First-principles data

* TaW2MoAs6 (Cm): r2SCAN+SOC N(E) within ~0.4 eV of E_F 0.386 states/eV per atom